DFT results

CaF6Ti (Fm-3m), CB electrons
functional: r2SCAN+SOC
remark: The electrons are so heavy that they may hop rather than move in bands, which the calculation assumes
Seebeck coefficient at 600 K and a carrier concentration of 1e+18 cm⁻³: -872 μV K⁻¹
Seebeck coefficient at 600 K and a carrier concentration of 1e+19 cm⁻³: -674 μV K⁻¹
Seebeck coefficient at 600 K and a carrier concentration of 1e+20 cm⁻³: -475 μV K⁻¹
Seebeck coefficient at 600 K and a carrier concentration of 1e+21 cm⁻³: -276 μV K⁻¹

Cu2HgS3SeSi (Cm), p-type carriers
functional: HSE06+SOC
Seebeck coefficient at 600 K and a carrier concentration of 1e+18 cm⁻³: 677 μV K⁻¹
Seebeck coefficient at 600 K and a carrier concentration of 1e+19 cm⁻³: 480 μV K⁻¹
Seebeck coefficient at 600 K and a carrier concentration of 1e+20 cm⁻³: 296 μV K⁻¹
Seebeck coefficient at 600 K and a carrier concentration of 1e+21 cm⁻³: 150 μV K⁻¹

InNb3O9 (P2_1), CB electrons
functional: r2SCAN+SOC
Seebeck coefficient at 600 K and a carrier concentration of 1e+18 cm⁻³: -623 μV K⁻¹
Seebeck coefficient at 600 K and a carrier concentration of 1e+19 cm⁻³: -426 μV K⁻¹
Seebeck coefficient at 600 K and a carrier concentration of 1e+20 cm⁻³: -236 μV K⁻¹
Seebeck coefficient at 600 K and a carrier concentration of 1e+21 cm⁻³: -89 μV K⁻¹

Ba3O6W (Fm-3m), p-type carriers
functional: r2SCAN+SOC
Seebeck coefficient at 600 K and a carrier concentration of 1e+18 cm⁻³: 888 μV K⁻¹
Seebeck coefficient at 600 K and a carrier concentration of 1e+19 cm⁻³: 690 μV K⁻¹
Seebeck coefficient at 600 K and a carrier concentration of 1e+20 cm⁻³: 491 μV K⁻¹
Seebeck coefficient at 600 K and a carrier concentration of 1e+21 cm⁻³: 292 μV K⁻¹